Compound  Case  Functional  Remark  Result
Li–Y pair (neutral atoms, isolated)  lowest electronic state found, relative to the separate atoms  scalar-relativistic CCSD(T)  not checked against measurements  interaction energy at a separation of 0.1 Å 8118.4 eV; interaction energy at a separation of 0.125 Å 5621.4 eV; interaction energy at a separation of 0.15 Å 4068.0 eV; interaction energy at a separation of 0.2 Å 2352.9 eV; interaction energy at a separation of 0.25 Å 1513.5 eV; interaction energy at a separation of 0.3 Å 1048.8 eV
Ge–Ag pair (neutral atoms, isolated)  lowest electronic state found, relative to the separate atoms  scalar-relativistic r2SCAN  not checked against measurements  interaction energy at a separation of 2.2 Å -1.653 eV
Ag–Sb pair (neutral atoms, isolated)  lowest electronic state found, relative to the separate atoms  scalar-relativistic r2SCAN  not checked against measurements  interaction energy at a separation of 0.35 Å 9036.1 eV; interaction energy at a separation of 0.4 Å 6254.5 eV; interaction energy at a separation of 0.45 Å 4533.7 eV; interaction energy at a separation of 0.5 Å 3378.0 eV; interaction energy at a separation of 0.6 Å 1923.2 eV; interaction energy at a separation of 0.7 Å 1107.6 eV
Ge–Lu pair (neutral atoms, isolated)  lowest electronic state found, relative to the separate atoms  scalar-relativistic r2SCAN  not checked against measurements  interaction energy at a separation of 1.4 Å 28.36 eV; interaction energy at a separation of 1.5 Å 17.99 eV; interaction energy at a separation of 1.6 Å 11.20 eV; interaction energy at a separation of 1.8 Å 3.659 eV; interaction energy at a separation of 2 Å 0.315 eV; interaction energy at a separation of 2.2 Å -1.519 eV
an isolated pair of neutral Ne and Sr atoms  lowest electronic state found, relative to the separate atoms  scalar-relativistic ωB97M-V  not checked against measurements  interaction energy at a separation of 0.5 Å 803.4 eV; interaction energy at a separation of 0.6 Å 469.5 eV; interaction energy at a separation of 0.7 Å 275.8 eV; interaction energy at a separation of 0.8 Å 166.3 eV; interaction energy at a separation of 0.9 Å 104.8 eV; interaction energy at a separation of 1 Å 69.14 eV
Na–Ge pair (neutral atoms, isolated)  lowest electronic state found, relative to the separate atoms  scalar-relativistic PBE0  not checked against measurements  interaction energy at a separation of 1 Å 56.61 eV; interaction energy at a separation of 1.1 Å 36.56 eV; interaction energy at a separation of 1.2 Å 24.48 eV; interaction energy at a separation of 1.3 Å 16.90 eV; interaction energy at a separation of 1.4 Å 11.85 eV; interaction energy at a separation of 1.5 Å 8.330 eV
N–Pt pair (neutral atoms, isolated)  lowest electronic state found, relative to the separate atoms  scalar-relativistic Hartree-Fock  not checked against measurements; lacks spin-orbit coupling, which matters here  interaction energy at a separation of 1.4 Å 4.349 eV; interaction energy at a separation of 1.5 Å 2.226 eV
Se–Lu pair (neutral atoms, isolated)  lowest electronic state found, relative to the separate atoms  scalar-relativistic CCSD(T)  not checked against measurements; less sure, as one determinant describes the pair poorly  interaction energy at a separation of 1.3 Å 51.62 eV
an isolated pair of neutral Si and Ar atoms  lowest electronic state found, relative to the separate atoms  scalar-relativistic PBE0  not checked against measurements  interaction energy at a separation of 0.45 Å 864.6 eV; interaction energy at a separation of 0.5 Å 641.5 eV; interaction energy at a separation of 0.6 Å 379.3 eV; interaction energy at a separation of 0.7 Å 243.5 eV; interaction energy at a separation of 0.8 Å 166.5 eV; interaction energy at a separation of 0.9 Å 116.4 eV
Sr–Tc pair (neutral atoms, isolated)  lowest electronic state found, relative to the separate atoms  scalar-relativistic LDA  not checked against measurements  interaction energy at a separation of 1.3 Å 45.50 eV; interaction energy at a separation of 1.4 Å 27.49 eV; interaction energy at a separation of 1.5 Å 15.95 eV; interaction energy at a separation of 1.6 Å 8.644 eV; interaction energy at a separation of 1.8 Å 1.499 eV; interaction energy at a separation of 2 Å -0.963 eV
Tc–La pair (neutral atoms, isolated)  lowest electronic state found, relative to the separate atoms  scalar-relativistic LDA  not checked against measurements  interaction energy at a separation of 0.35 Å 8952.1 eV; interaction energy at a separation of 0.4 Å 6172.6 eV; interaction energy at a separation of 0.45 Å 4442.1 eV; interaction energy at a separation of 0.5 Å 3278.8 eV; interaction energy at a separation of 0.6 Å 1845.1 eV; interaction energy at a separation of 0.7 Å 1057.6 eV
Be–Ru pair (neutral atoms, isolated)  lowest electronic state found, relative to the separate atoms  scalar-relativistic LDA  not checked against measurements  interaction energy at a separation of 0.125 Å 8152.9 eV; interaction energy at a separation of 0.15 Å 5894.8 eV; interaction energy at a separation of 0.2 Å 3455.6 eV; interaction energy at a separation of 0.25 Å 2238.0 eV; interaction energy at a separation of 0.3 Å 1504.3 eV; interaction energy at a separation of 0.35 Å 1030.0 eV
S–Pb pair (neutral atoms, isolated)  lowest electronic state found, relative to the separate atoms  scalar-relativistic CCSD(T)  not checked against measurements; lacks spin-orbit coupling, which matters here  interaction energy at a separation of 1 Å 155.1 eV; interaction energy at a separation of 1.1 Å 101.1 eV; interaction energy at a separation of 1.2 Å 66.48 eV; interaction energy at a separation of 1.3 Å 43.39 eV; interaction energy at a separation of 1.4 Å 27.55 eV; interaction energy at a separation of 1.5 Å 16.59 eV
an isolated pair of neutral Mo and Cs atoms  lowest electronic state found, relative to the separate atoms  scalar-relativistic ωB97M-V  not checked against measurements  interaction energy at a separation of 2.4 Å 0.933 eV; interaction energy at a separation of 2.6 Å 0.157 eV; interaction energy at a separation of 2.8 Å -0.344 eV; interaction energy at a separation of 3 Å -0.664 eV
B–Hf pair (neutral atoms, isolated)  lowest electronic state found, relative to the separate atoms  scalar-relativistic r2SCAN  not checked against measurements  interaction energy at a separation of 0.45 Å 771.0 eV; interaction energy at a separation of 0.5 Å 560.4 eV; interaction energy at a separation of 0.6 Å 314.1 eV
C–Ag pair (neutral atoms, isolated)  lowest electronic state found, relative to the separate atoms  scalar-relativistic r2SCAN  not checked against measurements  interaction energy at a separation of 0.45 Å 795.1 eV; interaction energy at a separation of 0.5 Å 595.2 eV; interaction energy at a separation of 0.6 Å 335.8 eV; interaction energy at a separation of 0.7 Å 187.8 eV; interaction energy at a separation of 0.8 Å 107.0 eV; interaction energy at a separation of 0.9 Å 62.63 eV